Computed values

PET-MAD-S 1.6 (machine-learned potential) predicts that Cd3HgTe4 (space group R3m) (at 1 GPa) has a volume of 34 Å3/atom.